| Formula | Symmetry | Case | Theory | Remark | Result |
|---|---|---|---|---|---|
| monoclinic Sr₂TiO(PO₄)₂ | Cc, No. 9 | aluminum-on-titanium substitution, in the growth that favours it most | r2SCAN with HSE06 band edges | further charges may be stable | formation energy with Fermi level at valence band top (charge 0) 1.07 eV |
| monoclinic C₁₀H₁₀Na₂O₈S₂ | P2₁/c, No. 14 | chlorine-on-oxygen substitution, site 4e at 0.09 0.08 0.8, in equilibrium with the phases into which the crystal would decompose | r2SCAN+rVV10 with HSE06 band edges | further charges may be stable | formation energy with Fermi level at valence band top (charge +1) 0.20 eV |
| monoclinic Zn₄V₂O₉ | P2₁, No. 4 | manganese-on-zinc substitution, site 2a at 0.28 0.7 0.39, in the growth that favours it most | r2SCAN with HSE06 band edges | - | formation energy with Fermi level at valence band top (charge 0) 0.36 eV |
| La2ScAlO6 | P21/c | Mg on Sc's site, in the growth that favours it most | r2SCAN with HSE06 band edges | - | formation energy with Fermi level at valence band top (charge 0) 1.27 eV |
| tetragonal Ba₂MgGe₂O₇ | P4̄2₁m, No. 113 | aluminum-on-germanium substitution, in the growth that favours it most | r2SCAN with HSE06 band edges | - | formation energy with Fermi level at valence band top (charge 0) 2.11 eV; formation energy with Fermi level at valence band top (charge -1) 3.63 eV |
| rhombohedral perovskite LAO | - | lanthanum-on-aluminum antisite, in the growth that favours it most | r2SCAN with HSE06 band edges | - | formation energy with Fermi level at valence band top (charge +2) 3.59 eV; formation energy with Fermi level at valence band top (charge 0) 5.56 eV |
| orthorhombic CsNbB₂O₆ | Pmn2₁, No. 31 | tungsten-on-niobium substitution, in the growth that favours it most | r2SCAN with HSE06 band edges | - | formation energy with Fermi level at valence band top (charge +1) -3.25 eV; formation energy with Fermi level at valence band top (charge 0) 0.86 eV; formation energy with Fermi level at valence band top (charge -1) 5.27 eV |
| V2O5 | Pnma | Nb on V's site, site 4c at 0.37 0.25 0.02, in equilibrium with the phases into which the crystal would decompose | r2SCAN+rVV10 with HSE06 band edges | - | formation energy with Fermi level at valence band top (charge 0) 0.87 eV |